We ran r2SCAN on PtNiCu2 [I-4m2] and found that its basal-plane resistivity due to electron-phonon scattering at 300 K is 9.659 uOhm cm, its phonon resistivity ρph parallel to c at T = 300 K is 14.14 uOhm cm, its λep is 0.117 and its electron mean free path (EMFP) at 300 K is 14.00 nm. When CaZn3Al4 [P4/mmm] is calculated with r2SCAN, the basal-plane resistivity due to electron-phonon scattering at 300 K is 8.142 uOhm cm, the phonon resistivity ρph parallel to c at T = 300 K is 22.50 uOhm cm, the λep is 0.307 and the electron mean free path (EMFP) at 300 K is 15.56 nm.